Simulation summary

formula  case  functional  remark  result
the reaction Ir(cyclo[CCH2CH2CHCHCH2CH2CH])* → Ir* + cyclo[CCH2CH2CHCHCH2CH2CH]* on Ir(111) precovered with 3.9 C per nm²  1.03 nm² cell  harmonic transition-state theory on RPBE//rev-vdW-DF2  the layer rearranges into a higher form than its reference, and a lower one may exist; the search may have missed a lower arrangement of the layer; a lower path may have been missed; DFT didn't follow the whole path  log10 of the forward rate constant in s⁻¹ (200 °C) -17.6; log10 of the forward rate constant in s⁻¹ (300 °C) -12.3; log10 of the forward rate constant in s⁻¹ (400 °C) -8.6; log10 of the backward rate constant in s⁻¹ (300 °C, per site at unit coverages) 6.8
the reaction SiF4* → SiF3* + F* on Mo(321) precovered with 16.2 Si per nm²  1.11 nm² cell  harmonic transition-state theory on RPBE//rev-vdW-DF2  the reactant is unbound in this method, so this means little  log10 of the forward rate constant in s⁻¹ (200 °C) -3.6; log10 of the forward rate constant in s⁻¹ (300 °C) -0.9; log10 of the forward rate constant in s⁻¹ (400 °C) 1.0
elementary step Al(CH$_{3}$)ClI* + * → Al(CH$_{3}$)I* + Cl* on Al$_{3}$Ti(110) with Al termination  -  harmonic transition-state theory on RPBE//rev-vdW-DF2  -  log10 of the forward rate constant in s⁻¹ (200 °C) 10.8; log10 of the forward rate constant in s⁻¹ (300 °C) 11.2; log10 of the forward rate constant in s⁻¹ (400 °C) 11.4; log10 of the backward rate constant in s⁻¹ (300 °C, per site at unit coverages) 12.0; log10 of the reaction probability per collision from the gas (300 °C) 0.0
CH$_{3}$CHCH$_{2}$(a) → CH$_{3}$CHCH(a) + H(a) on the Ru(10-11) facet  -  harmonic transition-state theory on r2SCAN+rVV10//rev-vdW-DF2  the same calculation in rev-vdW-DF2 missed its lab check on barriers  log10 of the forward rate constant in s⁻¹ (200 °C) 10.6; log10 of the forward rate constant in s⁻¹ (300 °C) 11.1; log10 of the forward rate constant in s⁻¹ (400 °C) 11.4; log10 of the backward rate constant in s⁻¹ (300 °C, per site at unit coverages) 6.4; log10 of the reaction probability per collision from the gas (300 °C) 0.0
SiCl$_{3}$N(CH$_{3}$)$_{2}$* dissociation to SiCl$_{2}$N(CH$_{3}$)$_{2}$* and Cl* on C54-phase TiSi$_{2}$(131) with mixed Si/Ti termination (indexed with a < b < c)  -  harmonic transition-state theory on RPBE//rev-vdW-DF2  the reactant is unbound in this method, so this means little  log10 of the forward rate constant in s⁻¹ (200 °C) 8.5; log10 of the forward rate constant in s⁻¹ (300 °C) 9.2; log10 of the forward rate constant in s⁻¹ (400 °C) 9.7
elementary step WCl$_{6}$* + Zn* → WCl$_{5}$* + ZnCl* on W(110)  -  harmonic transition-state theory on rev-vdW-DF2  this method missed its lab check on barriers; only an estimate, as no saddle converged  log10 of the forward rate constant in s⁻¹ (200 °C, per site at unit coverages) 12.2; log10 of the forward rate constant in s⁻¹ (300 °C, per site at unit coverages) 12.2; log10 of the forward rate constant in s⁻¹ (400 °C, per site at unit coverages) 12.3; log10 of the backward rate constant in s⁻¹ (300 °C, per site at unit coverages) -17.5
elementary step CH$_{2}$CHCHCH$_{2}$O* + O* → CH$_{2}$CHCHCHO* + OH* on Rh(111)  -  harmonic transition-state theory on r2SCAN+rVV10//rev-vdW-DF2  the same calculation in rev-vdW-DF2 missed its lab check on barriers; a lower path, on which other bonds change too, may exist; only an estimate, as no saddle converged; the slab's lower magnetic state isn't used  log10 of the forward rate constant in s⁻¹ (200 °C, per site at unit coverages) 1.7; log10 of the forward rate constant in s⁻¹ (300 °C, per site at unit coverages) 3.7; log10 of the forward rate constant in s⁻¹ (400 °C, per site at unit coverages) 5.2; log10 of the backward rate constant in s⁻¹ (300 °C, per site at unit coverages) -0.6
the reaction PtF3* → PtF2* + F* on Si-terminated PtSi(011) (axes b < a < c)  -  harmonic transition-state theory on r2SCAN+rVV10//rev-vdW-DF2  the same calculation in rev-vdW-DF2 missed its lab check on barriers  log10 of the forward rate constant in s⁻¹ (200 °C) 12.5; log10 of the forward rate constant in s⁻¹ (300 °C) 12.6; log10 of the forward rate constant in s⁻¹ (400 °C) 12.6; log10 of the backward rate constant in s⁻¹ (300 °C, per site at unit coverages) 2.0